Simulation summary

| Crystal | Space group | Case | experiment | Functional | Remark | Result |
|---|---|---|---|---|---|---|
| Ti4Ta5O | Immm | (103) surface | - | DFT (r2SCAN) | - | surface energy γ 2.29 J/m2 |
| Zr3W4N12 | P4/nbm | (101) slab | - | DFT (r2SCAN) | perhaps lowered by a distortion | surface energy γ 1.33 J/m2 |
| VRuIr6 | Immm | - | - | DFT (r2SCAN) | - | density 19.42 g/cm^3; crystal binding energy relative to isolated atoms 6.96 eV atom⁻¹; density of states at the Fermi level 0.607 per eV per atom |
| SnWO4 | P-1 | - | SnWO4 (phase not stated): formation enthalpy = -1163 kJ/mol, or -2.009 eV/atom (298 K) | r2SCAN+rVV10 | - | formation enthalpy -2.00 eV atom⁻¹ |
| CsRbTlAsTe3 | P213 | - | - | hybrid DFT (HSE06) | - | computed minimum vertical gap between the valence and conduction bands 1.86 eV |
| Cs2In2TeS3 | C2/c | - | - | r2SCAN+rVV10 with the gap of HSE06, with independent particles | - | extinction coefficient κ of the film at a wavelength of 193 nm 1.45; 193 nm refractive index (RI) of the film 2.39 |
| Sc2SnTe | P63/mmc | - | - | r2SCAN+rVV10 | - | total magnetic moment per atom 0.00 μB/atom |
| Zn3InPTe3 | R3m | (11-23) slab | - | DFT (r2SCAN) | - | surface energy γ 0.53 J/m2 |